Simulation summary

crystal  symmetry  method  remark  energy relative to the composition-weighted average of CsZnBP2O8 and CsZnBAs2O8 in their P-1 forms [meV atom⁻¹]
As1 B2 Cs2 O16 P3 Zn2  No. 1  PBE  doubtful: it includes the strain energy of another functional's geometry  1.804